* As2In2Se7Zn7 (F222): r2SCAN formation energy -0.72 eV/atom
* C2NRe4 (P6_3/mmc), non-spin-polarized: r2SCAN formation energy 0.17 eV/atom
* potassium permanganate (Pnma): r2SCAN+rVV10 formation energy -1.59 eV/atom; vs expt.: formation enthalpy = -813.4 kJ/mol (298 K)
* cesium titanium nitride (CsTi20N24) (P-3m1): r2SCAN formation energy -1.72 eV/atom
* CaHf2NaO9SrTa (Pnma): HSE06 formation energy -3.21 eV/atom
* intermetallic OsInGa2 (Pmn2_1): r2SCAN+rVV10 formation energy -0.19 eV/atom
* CuMn3O7 (P-1): r2SCAN+U formation energy -1.62 eV/atom
* AlBeLiMgTe4 (I-4): r2SCAN+rVV10 formation energy -0.77 eV/atom